{"compound": "diamond cubic Si", "space_group": "Fd-3m", "system": "interstitial Cl, net spin 0 μB at charge +1 and 1 μB at charge 0", "method": "DFT (r2SCAN)", "remark": "depends on the cell's size", "mass-weighted lattice relaxation ΔQ between the +1 and 0 charge states [amu^½ Å]": 0.50, "ΔR_max between charge states +1 and 0 [Å]": 0.04}
{"compound": "alpha-gallium mononitride", "system": "boron incorporated on the gallium sublattice (B_Ga), net spin 1 μB at charge +1 and 0 μB at charge 0", "method": "DD-r2SCAN", "mass-weighted lattice relaxation ΔQ between the +1 and 0 charge states [amu^½ Å]": 3.99, "ΔR_max between charge states +1 and 0 [Å]": 0.56}
{"compound": "alpha-quartz silicon(IV) oxide", "space_group": "No. 154", "system": "vacancy on the silicon sublattice (V_Si), net spin 0 μB at charge 0 and 1 μB at charge -1, in a metastable form at charge -1", "method": "hybrid DFT (HSE06)", "remark": "one charge is never the lowest (negative U)", "mass-weighted lattice relaxation ΔQ between the 0 and -1 charge states [amu^½ Å]": 7.86, "ΔR_max between charge states 0 and -1 [Å]": 1.32}
{"compound": "zinc-blende SiGe", "space_group": "F-43m", "system": "S on Si's site, an ordered alloy, net spin 1 μB at charge +1 and 0 μB at charge 0", "method": "hybrid DFT (HSE06)", "mass-weighted lattice relaxation ΔQ between the +1 and 0 charge states [amu^½ Å]": 0.54, "ΔR_max between charge states +1 and 0 [Å]": 0.01}
{"compound": "alpha-aluminum(III) oxide", "system": "phosphorus incorporated on the oxygen sublattice (P_O), net spin 0 μB at charge +7 and 1 μB at charge +6", "method": "hybrid DFT (HSE06)", "remark": "it has rearranged away from the named sites; one charge is never the lowest (negative U); the same atoms are lower as another defect; an unsure charge correction", "mass-weighted lattice relaxation ΔQ between the +7 and +6 charge states [amu^½ Å]": 2.32, "ΔR_max between charge states +7 and +6 [Å]": 0.26}
{"compound": "monoclinic ZrO2", "space_group": "P21/c", "system": "Hg on Zr's site, net spin 1 μB at charge -1 and 0 μB at charge -2", "method": "DFT (r2SCAN)", "remark": "one charge is never the lowest (negative U)", "mass-weighted lattice relaxation ΔQ between the -1 and -2 charge states [amu^½ Å]": 2.48, "ΔR_max between charge states -1 and -2 [Å]": 0.13}
{"compound": "diamond-cubic germanium", "space_group": "No. 227", "system": "substitutional copper (Cu_Ge), net spin 1 μB at charge -2 and 0 μB at charge -3", "method": "DD-r2SCAN", "mass-weighted lattice relaxation ΔQ between the -2 and -3 charge states [amu^½ Å]": 1.96, "ΔR_max between charge states -2 and -3 [Å]": 0.07}
{"compound": "zinc-blende gallium monoarsenide", "space_group": "No. 216", "system": "ruthenium incorporated on the gallium sublattice (Ru_Ga), net spin 1 μB at charge 0 and 2 μB at charge -1", "method": "DD-r2SCAN", "remark": "the spin is unsure", "mass-weighted lattice relaxation ΔQ between the 0 and -1 charge states [amu^½ Å]": 2.55, "ΔR_max between charge states 0 and -1 [Å]": 0.11}
{"compound": "monoclinic hafnium(IV) oxide", "space_group": "No. 14", "system": "beryllium incorporated on the hafnium sublattice (Be_Hf), net spin 1 μB at charge -1 and 0 μB at charge -2", "method": "hybrid DFT (HSE06)", "remark": "it has rearranged away from the named sites; one charge is never the lowest (negative U)", "mass-weighted lattice relaxation ΔQ between the -1 and -2 charge states [amu^½ Å]": 3.20, "ΔR_max between charge states -1 and -2 [Å]": 0.18}
{"compound": "oxygen vacancy (V_O) close to the interface between amorphous Al2O3 and amorphous InGa3Zn2O8", "system": "2.6 Å into the amorphous InGa3Zn2O8 from interface 1, at a site bonded to 1 Ga + 2 Zn", "method": "hybrid DFT (HSE06)", "remark": "one site in one model; the glass itself may hold the carrier; includes a wider rearrangement of the stack; not converged with the cell's size; a lower structure may be missing; this method missed its lab check; includes rebonding", "1D configuration coordinate offset ΔQ, charge states +2/0 [amu^½ Å]": 23.7}
{"compound": "4H-carborundum", "system": "boron in an interstitial position (B_i), net spin 0 μB at charge +1 and 1 μB at charge 0, in a metastable form at charge +1", "method": "HISS", "remark": "one charge is never the lowest (negative U)", "mass-weighted lattice relaxation ΔQ between the +1 and 0 charge states [amu^½ Å]": 1.03, "ΔR_max between charge states +1 and 0 [Å]": 0.19}
{"compound": "InGaZnO4", "space_group": "P2/m", "system": "P on O's site, with its cations ordered, on the O site with 2 Ga + 2 Zn neighbours at a mean 2.03 Å, net spin 1 μB at charge +2 and 0 μB at charge +1", "method": "DFT (r2SCAN)", "remark": "one charge is never the lowest (negative U)", "mass-weighted lattice relaxation ΔQ between the +2 and +1 charge states [amu^½ Å]": 2.98, "ΔR_max between charge states +2 and +1 [Å]": 0.13}
{"compound": "C", "space_group": "Fd-3m", "system": "Be on C's site, net spin 3 μB at charge +1 and 2 μB at charge 0", "method": "DFT (r2SCAN)", "remark": "the spin is unsure; one charge would lose its carrier to a band", "mass-weighted lattice relaxation ΔQ between the +1 and 0 charge states [amu^½ Å]": 0.38, "ΔR_max between charge states +1 and 0 [Å]": 0.08}
{"compound": "hafnon (hafnium(IV) silicate)", "system": "vacancy on the oxygen sublattice (V_O), net spin 0 μB at charge 0 and 1 μB at charge -1", "method": "HISS", "remark": "one charge is never the lowest (negative U)", "mass-weighted lattice relaxation ΔQ between the 0 and -1 charge states [amu^½ Å]": 6.05, "ΔR_max between charge states 0 and -1 [Å]": 0.42}
{"compound": "Si vacancy near the SiO2/Si(001) interface (model 3)", "system": "3.3 Å into the Si from interface 2, at a site bonded to 4 Si", "method": "hybrid DFT (HSE06)", "remark": "one site in one model; one charge is only metastable; the defect moves or rebonds away from this site; a nearby site is lower; this method missed its lab check", "1D configuration coordinate offset ΔQ, charge states +2/+1 [amu^½ Å]": 2.3}
{"compound": "β-trisilicon tetranitride", "system": "bismuth incorporated on the silicon sublattice (Bi_Si), net spin 1 μB at charge -2 and 0 μB at charge -3", "method": "DFT (r2SCAN)", "remark": "it has rearranged away from the named sites", "mass-weighted lattice relaxation ΔQ between the -2 and -3 charge states [amu^½ Å]": 3.93, "ΔR_max between charge states -2 and -3 [Å]": 0.68}
{"compound": "zinc-blende indium monophosphide", "space_group": "No. 216", "system": "vacancy on the phosphorus sublattice (V_P), net spin 0 μB at charge +1 and 1 μB at charge 0", "method": "HISS", "remark": "one charge is never the lowest (negative U)", "mass-weighted lattice relaxation ΔQ between the +1 and 0 charge states [amu^½ Å]": 6.28, "ΔR_max between charge states +1 and 0 [Å]": 0.53}
{"compound": "oxygen vacancy (V_O) close to the interface between amorphous ZrO2 and amorphous Al2O3", "system": "0.1 Å into the amorphous Al2O3 from interface 1, at a site bonded to 1 Al + 2 Zr", "method": "hybrid DFT (HSE06)", "remark": "one site in one model; the glass itself may hold the carrier; the defect moves or rebonds away from this site; this method missed its lab check; includes rebonding", "1D configuration coordinate offset ΔQ, charge states +1/-1 [amu^½ Å]": 10.7}
{"compound": "H_i near the interfaces of the HfO2/SiO2/Si(001) stack", "system": "0.2 Å into the amorphous SiO2 from interface 1, the upper (001) face of Si against SiO2, bonded to 2 Si at charge +1, bonded to 1 Si at charge -1", "method": "hybrid DFT (HSE06)", "remark": "one site in one model; its depth differs with its charge; this method missed its lab check; includes rebonding", "1D configuration coordinate offset ΔQ, charge states +1/-1 [amu^½ Å]": 7.3}
{"compound": "sinoite (disilicon dinitride oxide)", "system": "vacancy on the nitrogen sublattice (V_N), net spin 1 μB at charge 0 and 0 μB at charge -1", "method": "DFT (r2SCAN)", "remark": "the same atoms are lower as another defect", "mass-weighted lattice relaxation ΔQ between the 0 and -1 charge states [amu^½ Å]": 2.03, "ΔR_max between charge states 0 and -1 [Å]": 0.23}